DFT results

When the reaction Al* + 3 F* + HNMe2(g) → Al vacancy + AlF2(NMe2)(g) + HF(g) at a top Al atom (originally bonded to 4 F and 2 O) on amorphous-phase AlOF (for a reconstructed variant of the surface, lateral cell area 1.39 nm²) is calculated with ωB97M-V//r2SCAN+rVV10 (remark: r2SCAN+rVV10 missed its lab check on which materials etch; one site of one small amorphous model), the overall reaction energy per atom removed is 6.26 eV.
When the reaction Al* + 3 F* + HI(g) → Al vacancy + AlF2I(g) + HF(g) at a top Al atom (originally bonded to 2 O and 2 F) on amorphous Al2O3 with 7.2 F per nm² (1.11 nm² cell) is calculated with r2SCAN+rVV10 (remark: this method missed its lab check on which materials etch; one patch of a glass that a learned potential made; the surface is metastable, as it has a lower form), the overall reaction energy per atom removed is 3.64 eV.
We ran rev-vdW-DF2//r2SCAN+rVV10 on the reaction Ru* + HCOOH(g) → Ru(HCOO)(g) + 0.5 H2(g) at the added Ru atom (originally bonded to 3 Ru) on Ru(0001) (one adatom) (1.57 nm^2 surface supercell) (remark: not checked against measurements; its electronic state is in doubt) and found that its overall reaction energy per atom removed is 4.31 eV.
We ran rev-vdW-DF2//r2SCAN+rVV10 on the reaction Y* + 3 F* + 3 H2(g) → Y vacancy + YH3(g) + 3 HF(g) at a top Y atom (originally bonded to 8 F) on (010) facet of YF₃ (1.66 nm^2 surface supercell) (remark: r2SCAN+rVV10 missed its lab check on which materials etch) and found that its overall reaction energy per atom removed is 13.00 eV.
We ran r2SCAN+rVV10 on the etch reaction NiCl2(s) + pyridine(g) → NiCl2(py)(g) (py = pyridine) of bulk NiCl2 (space group R-3m) and found that its overall reaction energy per atom removed is 1.14 eV.
When the reaction Ga* + 3 F* + HI(g) → Ga vacancy + GaF2I(g) + HF(g) at a top Ga atom (originally bonded to 5 F) on GaF₃(011̄2) at its fivefold site (2.01 nm^2 surface supercell) is calculated with rev-vdW-DF2//r2SCAN+rVV10 (remark: r2SCAN+rVV10 missed its lab check on which materials etch), the overall reaction energy per atom removed is 3.10 eV.
We ran rev-vdW-DF2//r2SCAN+rVV10 on the reaction Hf* + 4 Cl* + DME(g) → Hf vacancy + HfCl4(DME)(g) (DME = 1,2-dimethoxyethane) at a top Hf atom (originally bonded to 4 O and 3 Cl) on chlorinated (1̄11)-oriented slab of monoclinic HfO₂ with 9.2 × 10¹⁴ chlorine atoms per cm² (1.31 nm^2 surface supercell) (remark: not checked against measurements; includes the strain of a crowded layer; may include a rearrangement of the surface) and found that its overall reaction energy per atom removed is -0.37 eV.
We ran RPBE//r2SCAN+rVV10 on the etch reaction AlF3(s) + 2 Hdmae(g) → AlF(dmae)2(g) + 2 HF(g) (dmae = 2-dimethylaminoethoxide) of AlF₃ bulk (space group R-3c) (remark: only r2SCAN+rVV10 has a lab check's verdict) and found that its overall reaction energy per atom removed is 1.66 eV.
We ran r2SCAN+rVV10 on the reaction Zr* + 4 F* + 4 CH3OH(g) → Zr vacancy + Zr(OCH3)4(g) + 4 HF(g) at a top Zr atom (originally bonded to already come out onto the surface, 6.4 Å from its site, and has 6 F) on fluorinated monoclinic ZrO2(-111), with 18.0 F per nm² (in a rebuilt form of the surface, 1.33 nm² cell) (remark: this method missed its lab check on which materials etch; the surface has many rebuilt forms, and lower ones may exist; the surface is metastable, as it has a lower form) and found that its overall reaction energy per atom removed is 4.46 eV.
We ran RPBE//r2SCAN+rVV10 on the etch reaction 1/2 In2O3(s) + 3 HCl(g) + 2 NH3(g) → InCl3(NH3)2(g) + 1.5 H2O(g) of In₂O₃ bulk (space group Ia-3) (remark: only r2SCAN+rVV10 has a lab check's verdict) and found that its overall reaction energy per atom removed is -2.78 eV.
When the etch reaction ZrF4(s) + 3 Hhfac(g) → ZrF(hfac)3(g) + 3 HF(g) of ZrF₄ bulk (space group C2/c) is calculated with RPBE//r2SCAN+rVV10 (remark: only r2SCAN+rVV10 has a lab check's verdict), the overall reaction energy per atom removed is 1.27 eV.
When the etch reaction MgCl2(s) + 2 PEt3(g) → MgCl2(PEt3)2(g) of MgCl₂ bulk (space group R-3m) is calculated with r2SCAN+rVV10, the overall reaction energy per atom removed is 0.32 eV.
When the reaction Sn* + 4 F* + 3 CH3SH(g) → Sn vacancy + SnF(SCH3)3(g) + 3 HF(g) at a top Sn atom (originally bonded to 6 F) on SnF4(001) (1.65 nm² cell) is calculated with RPBE//r2SCAN+rVV10 (remark: r2SCAN+rVV10 missed its lab check on which materials etch), the overall reaction energy per atom removed is 1.04 eV.
When the reaction Zn* + 2 HCl(g) + PEt3(g) → Zn vacancy holding 2 H + ZnCl2(PEt3)(g) at a top Zn atom (originally bonded to 3 O) on clean wurtzite ZnO(101̄0) surface (1.34 nm^2 surface supercell) is calculated with RPBE//r2SCAN+rVV10 (remark: not checked against measurements), the overall reaction energy per atom removed is -2.40 eV.
We ran ωB97M-V//r2SCAN+rVV10 on the reaction Zr* + 4 F* + CH4(g) → Zr vacancy + ZrF3(CH3)(g) + HF(g) at a top Zr atom (originally bonded to 6 F) on beta-ZrF₄ (100) (1.54 nm^2 surface supercell) (remark: r2SCAN+rVV10 missed its lab check on which materials etch) and found that its overall reaction energy per atom removed is 5.82 eV.
We ran rev-vdW-DF2//r2SCAN+rVV10 on the etch reaction MgF2(s) + pyridine(g) → MgF2(py)(g) (py = pyridine) of bulk MgF2 (space group P42/mnm) (remark: only r2SCAN+rVV10 has a lab check's verdict) and found that its overall reaction energy per atom removed is 2.45 eV.
When the reaction Ba* + 2 F* + Hacac(g) → Ba vacancy + BaF(acac)(g) + HF(g) at a top Ba atom (originally bonded to 7 F) on BaF2(111) (1.48 nm² cell) is calculated with r2SCAN+rVV10 (remark: this method missed its lab check on which materials etch), the overall reaction energy per atom removed is 5.72 eV.
When the reaction Hf* + 4 F* + 2 Hacnac(g) → Hf vacancy + HfF2(acnac)2(g) + 2 HF(g) (acnac = 4-iminopent-2-en-2-olate) at a top Hf atom (originally bonded to 6 F) on (100) facet of HfF₄ (1.52 nm^2 surface supercell) is calculated with RPBE//r2SCAN+rVV10 (remark: r2SCAN+rVV10 missed its lab check on which materials etch), the overall reaction energy per atom removed is 1.28 eV.
We ran RPBE//r2SCAN+rVV10 on the etch reaction InF3(s) + 2 CO(g) → InF3(CO)2(g) of InF₃ bulk (space group R-3c) (remark: only r2SCAN+rVV10 has a lab check's verdict) and found that its overall reaction energy per atom removed is 1.42 eV.
When the etch reaction Ir(s) + 2 Hhfac(g) → Ir(hfac)2(g) + H2(g) of bulk Ir (space group Fm-3m) is calculated with r2SCAN+rVV10, the overall reaction energy per atom removed is 2.51 eV.
We ran RPBE//r2SCAN+rVV10 on the reaction Cu* + HCl(g) + NH3(g) → CuCl(NH3)(g) + 0.5 H2(g) at the added Cu atom (originally bonded to 3 Cu) on Cu(111) (one adatom) (1.37 nm^2 surface supercell) (remark: not checked against measurements) and found that its overall reaction energy per atom removed is -0.78 eV.
We ran ωB97M-V//r2SCAN+rVV10 on the reaction Ga* + 3 F* + TMEDA(g) → Ga vacancy + GaF3(TMEDA)(g) (TMEDA = tetramethylethylenediamine) at a top Ga atom (originally bonded to 3 F and 2 O) on fluorinated (010)-oriented beta-phase Ga₂O₃, fluorine areal density 11.6×10¹⁴ cm⁻² (1.37 nm^2 surface supercell) (remark: not checked against measurements; the surface is metastable, as it has a lower form) and found that its overall reaction energy per atom removed is 2.64 eV.
When the etch reaction LaCl3(s) + PMe3(g) → LaCl3(PMe3)(g) of LaCl₃ bulk (space group P63/m) is calculated with r2SCAN+rVV10, the overall reaction energy per atom removed is 2.21 eV.
When the etch reaction ZnF2(s) + CO(g) → ZnF2(CO)(g) of bulk ZnF2 (space group P42/mnm) is calculated with r2SCAN+rVV10, the overall reaction energy per atom removed is 2.57 eV.
When the etch reaction LaF3(s) + 3 CH3COOH(g) → La(CH3COO)3(g) + 3 HF(g) of LaF₃ bulk (space group P-3c1) is calculated with ωB97M-V//r2SCAN+rVV10 (remark: only r2SCAN+rVV10 has a lab check's verdict), the overall reaction energy per atom removed is 4.34 eV.
When the reaction Co* + 2 Cl* + 2 CO(g) → Co vacancy + CoCl2(CO)2(g) at a top Co atom (originally bonded to 5 Cl) on (101̄4) facet of CoCl₂ (1.49 nm^2 surface supercell) is calculated with HSE06-D3(BJ)//r2SCAN+rVV10 (remark: not checked against measurements; another spin state is close in energy), the overall reaction energy per atom removed is 1.84 eV.
We ran ωB97M-V//r2SCAN+rVV10 on the reaction Sr* + 2 F* + 2 SiH4(g) → Sr vacancy + SrH2(g) + 2 SiH3F(g) at a top Sr atom (originally bonded to 7 F) on SrF2(111) (1.29 nm² cell) (remark: r2SCAN+rVV10 missed its lab check on which materials etch) and found that its overall reaction energy per atom removed is 9.05 eV.